Task: estimate the r2SCAN+U result for the (010) surface of Ba5Mo2O10 [Cc] (ending in half a plane of Ba4O2 over O, from the bulk band edges).
Answer: E_vac − E_VBM 2.81 eV

Q: What does r2SCAN with HSE06 band edges give for a missing tin atom in tin disulfide [Fd-3m, #227]?
A: The (2-/0) defect level above the top of the valence band is 2.05 eV, the (2-/0) defect level below the bottom of the conduction band is 0.02 eV, the (4-/2-) defect level above the top of the valence band is 2.07 eV and the (4-/2-) defect level below the bottom of the conduction band is 0.01 eV.